Calculated properties

| crystal | symmetry | method | result |
|---|---|---|---|
| K3NaAg2P2 | Pm | r2SCAN+rVV10 | distance to the next valence band 0.15 eV |
| CaPd4 | I4/m | DFT (r2SCAN) | width of hyperbolic range 0.00 eV; mean interband ε2 from 800 to 2500 nm 39 |
| PbNpBr6 | C2/m | r2SCAN+rVV10 | energy of formation -1.39 eV/atom |
| Ni3CuSi6 | R-3m | DFT (r2SCAN) | unscreened plasma energy of free electrons 5.60 eV; least unscreened plasma energy over polarisations 3.13 eV; lowest plasmon 19.54 eV; sunlight absorbed by an opaque piece 44 %; daylight through a 10 nm film 25 %; width of hyperbolic range 0.00 eV |
| IrIn4S | Imma | hybrid DFT (HSE06) | calculated band gap 0.00 eV |
| Ag2BiO3 | Pnn2 | r2SCAN shifted to the HSE06 gap | refractive index at 589 nm (along a) 2.98; refractive index at 589 nm (along b) 2.69; refractive index at 589 nm (along c) 3.45 |
| Ti2FeRh | Fm-3m | DFT (r2SCAN) | states at the Fermi level 0.59 per eV per atom |
| YBiO4 | P2/c | DFT (r2SCAN) | elastic constant (C44) 39.8 GPa; elastic constant (C55) 18.9 GPa; elastic constant (C66) 50.4 GPa; elastic constant (C15) 29.5 GPa; elastic constant (C25) 21.2 GPa; elastic constant (C35) -6.0 GPa |